## hexagonal ZrBaSe3
DFT-r2SCAN results
magnetic moment: 0.00 Bohr magnetons per atom

## BiDyRa2O6 (Fm-3m)
DFT-r2SCAN results
remark: 4f moments left out
magnetic moment: 0.00 Bohr magnetons per atom

## SrNiSb (Pnma)
DFT-r2SCAN results
magnetic moment: 0.00 Bohr magnetons per atom

## CdBaGeS4 (I-4)
DFT-r2SCAN results
magnetic moment: 0.00 Bohr magnetons per atom

## MgF2 (P-31m)
DFT-r2SCAN results
magnetic moment: 0.00 Bohr magnetons per atom

## HgBi2Se2Cl4 (Pnnm)
DFT-r2SCAN results
magnetic moment: 0.00 Bohr magnetons per atom

## ThNCl (P4/nmm)
rev-vdW-DF2 results
magnetic moment: 0.00 Bohr magnetons per atom

## CuYSi (P6_3/mmc)
DFT-r2SCAN results
magnetic moment: 0.00 Bohr magnetons per atom